## rhombohedral LaFe(112̄0) (R3̄m), 5.9 Å thick layer
DFT (PBEsol) results
surface formation energy: 1.2 J/m²

## RuB2 (Pmmn), (110) surface, 4.9 Å film
SevenNet-0 (machine-learned potential) results
surface formation energy: 1.6 J/m²

## monoclinic La₂PdNiCu(010) (P2₁/m), 8.3 Å thick layer
PET-OMat-S (machine-learned potential) results
surface formation energy: 0.9 J/m²

## Sc4ZrNi5 (P4/mmm), (101) surface, 9.2 Å film
MACE-MPA-0 (machine-learned potential) results
surface formation energy: 1.6 J/m²

## hexagonal WNi₂(101̄0) (P6/mmm), 7.0 Å thick layer
DFT (r2SCAN) results
surface formation energy: 3.0 J/m²

## orthorhombic Y₃GaSi₃(100) (Imm2), 9.7 Å thick layer
PET-MAD-S 1.6 (machine-learned potential) results
surface formation energy: 1.2 J/m²

## tetragonal YMn₂B₂(100) (I4/mmm), 3.4 Å thick layer
hybrid DFT (HSE06) results
remark: doubtful: it includes the strain energy of another functional's geometry
surface formation energy: 1.3 J/m²

## trigonal Ta₂Mo₂CN(112̄0) (P3̄m1), 9.3 Å thick layer
optB88-vdW results
remark: doubtful: it includes the strain energy of another functional's geometry
surface formation energy: 2.9 J/m²

## TaZn8 (I4/mmm), (100) surface, 8.2 Å film
DFT (r2SCAN) results
surface formation energy: 1.0 J/m²

## TaPt2 (Immm), (010) surface, 9.8 Å film
hybrid DFT (HSE06) results
remark: doubtful: it includes the strain energy of another functional's geometry
surface formation energy: 3.1 J/m²

## monoclinic Fe₁₃Si₂(100) (C2/m), 11.3 Å thick layer
HSEsol results
remark: doubtful: it includes the strain energy of another functional's geometry
surface formation energy: 2.3 J/m²

## triclinic Nb₄Ru₅Ir(100) (P1̄), 8.9 Å thick layer
r2SCAN-L results
remark: doubtful: it includes the strain energy of another functional's geometry
surface formation energy: 2.3 J/m²